Calculated properties

* CN adsorbed on Al/Ni-terminated NiAl(110) precovered with 6.4 CN per nm², simulation cell of 0.94 nm² in the surface plane: r2SCAN+rVV10//rev-vdW-DF2 (remark: the same calculation in rev-vdW-DF2 missed its lab check on clean surfaces; the layer rearranges into a higher form than its reference, and a lower one may exist) formation energy (against CH4(g), NH3(g) and H2(g)) 3.51 eV, change in adsorption energy from the clean surface (positive if weaker) 1.13 eV
* rock salt HgTe in Fm3̄m, geometry optimized at the r²SCAN level: r2SCAN with spin–orbit coupling + Boltzmann transport with a constant mean free path (remark: the same calculation in r2SCAN missed its lab check; without dispersion, so weakly bound layers or chains may lie too far apart; the lattice has imaginary phonons at 295 K in one or more functionals; the mean Hall coefficient's sign depends on the scattering that is assumed) ordinary weak-field Hall coefficient at 295 K (negative if electron-like) 0.711 ×10⁻¹⁰ m³/C
* amorphous WO₃ with 4.1 OH/nm² (model of the native oxide on W), MoO2Cl2 adsorbed, lateral cell area: 1.46 nm²: transition-state theory on rev-vdW-DF2//r2SCAN+rVV10 (remark: not checked against measurements; one patch of a glass that a learned potential made) Arrhenius activation energy of molecular desorption (250 °C) 0.43 eV, log10 of the rate constant of molecular desorption in s⁻¹ (150 °C) 11.8, log10 of the rate constant of molecular desorption in s⁻¹ (250 °C) 12.8
* bare NiSi (010) substrate (Pnma axes, b < a, c), surface Si atom (bonded to 4 Ni and Si, and to Si of the adsorbate; 0.2 Å above the adsorbate-free surface's top heavy atom; one of 2 alike) beside reacted SiCl2 (split into ClSi (on Ni and Si) and Cl (on Si)), adsorbate coverage of 0.89 per nm²: PBEsol ΔSCF on r2SCAN+rVV10 geometries (remark: its lab check passed, but had no case like this; the thin slab distorts; the surface is metastable, as it has a lower form; other products may be lower) core-level Si 2p3/2 binding energy (from the Fermi level, calibrated to one measured line) 99.22 eV, core-level Si 2p3/2 binding-energy shift (relative to the substrate's own line) -0.54 eV
* Si in place of one Ta atom 3.3 Å below the N-terminated ε-TaN(10-11) surface: rev-vdW-DF2 height of Si above the clean surface's top atoms -2.97 Å, displacement of Si from the lattice site 0.44 Å, distance from Si to the nearest N 1.83 Å, Bader charge of Si 1.92 e, largest displacement of a host atom 0.32 Å
* bare Cu(111) slab, reaction Hf(NMe2)4 → C8H23HfN4* + H* (by C-H scission; Hf(NMe2)4 = tetrakis(dimethylamido)hafnium) at a full inhibitor layer of benzotriazole (bound by benzotriazole → C6H4N3* + ½ H2; 4.7 per nm²), 1.48 nm² surface unit cell, gas-phase pressure of 10 Pa: transition-state theory on rev-vdW-DF2//r2SCAN+rVV10 (remark: not checked against measurements; a surface atom is drawn up, over an unknown barrier; from a constrained structure, not a true saddle; with estimated vibrations) log10 of the rate constant of the reaction from the adsorbed state in s⁻¹ (250 °C) -25.6
* clean AlN(101̄0), F atom (bonded to Si; one of 2 alike) of intact adsorbed SiF4, adsorbate coverage of 1.08 per nm²: PBEsol ΔSCF on r2SCAN+rVV10 geometries (remark: not checked against measurements; at best metastable, as a reacted form is lower; less sure, as electrons probably drifted into a level that the hole pulls down) core-level F 1s binding-energy shift (relative to F bonded to Si in gaseous SiF4) -0.72 eV
* H loss from BHN(C(CH₃)(NCH₃))(CH₃)* to give BN(C(CH₃)(NCH₃))(CH₃)* + H* on the Ir(111) facet: harmonic transition-state theory on optB88-vdW//rev-vdW-DF2 (remark: the same calculation in rev-vdW-DF2 missed its lab check on barriers) log10 of the forward rate constant in s⁻¹ (200 °C) 13.0, log10 of the forward rate constant in s⁻¹ (300 °C) 13.1, log10 of the forward rate constant in s⁻¹ (400 °C) 13.1, log10 of the backward rate constant in s⁻¹ (300 °C, per site at unit coverages) 5.8